Simulation summary

formula  symmetry  theory  remark  Cs2SiF6–Cs2SiCl6 mixing energy (Fm-3m endmembers as reference) [meV/atom]
Cs2SiCl2F4  #139  r2SCAN+rVV10  doubtful: it includes the strain energy of another functional's geometry  5.599
Cs2SiCl3F3  Fmm2  SevenNet-l3i5 (machine-learned potential)  doubtful: the cell and its end members may not have kept one structure  6.612